| Compound | System | Functional | Remark | Transition-state energy referenced to the reactants at infinite separation [eV] | ΔE‡ (from the adsorbed state) [eV] | Increase in TS energy caused by the inhibitor, relative to the uninhibited surface, each at its best site [eV] |
|---|---|---|---|---|---|---|
| TiN(100) (clean surface) | reaction Ru(chd)(CO)3 → C9H7O3Ru* + H* (by C-H scission, on the surface's metal atoms; Ru(chd)(CO)3 = tricarbonyl(1,3-cyclohexadiene)ruthenium) at a full inhibitor layer of butylphosphonic acid (bound by BuPO3H2 → PC4H10O3* + ½ H2; 5.6 per nm²), 1.78 nm² surface unit cell | r2SCAN+rVV10 | not checked against measurements; a surface atom is drawn up, over an unknown barrier; from a constrained structure, not a true saddle; its electronic state is in doubt | 9.36 | 9.73 | 9.71 |